First-principles data

| Compound | Case | Theory | Result |
|---|---|---|---|
| SiCl3-Cl in water | before reaction begins at the bond denoted by the dash | ωB97M-V/SMD//B3LYP-D4 | Wiberg bond index of the Si–Cl bond to the leaving group 0.90; charge of the central Si in Knizia's intrinsic atomic orbital scheme 1.20 e; IAO charge q(Cl) of the leaving atom -0.30 e; HOMO eigenvalue -11.796 eV; LUMO level (possibly a diffuse orbital) 0.364 eV |
| intermediate in the aqueous cleavage of the Si-Cl bond of SiH3-Cl by HF | 3 further explicit waters, etchant at 1 mol/L, associative path; at this point: adduct | ωB97M-V/SMD//B3LYP-D4 | Wiberg bond index of the Si–Cl bond to the leaving group 0.47; charge of the central Si in Knizia's intrinsic atomic orbital scheme 0.94 e; IAO charge q(Cl) of the leaving atom -0.67 e; Wiberg index of the Si–F bond just formed 0.40 |
| second transition state in the aqueous cleavage of the Si-Cl bond of Si(OSiH3)2(OH)-Cl (a cluster model of SiO2 with leftover Cl) by water | 3 further explicit waters, in pure water, associative path; at this point: Si-Cl breaks and 2 H transfers | ωB97M-V/SMD//B3LYP-D4 | Wiberg bond index of the Si–Cl bond to the leaving group 0.37; charge of the central Si in Knizia's intrinsic atomic orbital scheme 1.84 e; IAO charge q(Cl) of the leaving atom -0.63 e |
| intermediate in the aqueous cleavage of the Si-Cl bond of Si(OH)3-Cl by HF2⁻ | 3 further explicit waters, etchant at 1 mol/L, associative path; at this point: adduct | ωB97M-V/SMD//B3LYP-D4 | Wiberg bond index of the Si–Cl bond to the leaving group 0.47; charge of the central Si in Knizia's intrinsic atomic orbital scheme 1.83 e; IAO charge q(Cl) of the leaving atom -0.63 e; Wiberg index of the Si–F bond just formed 0.48 |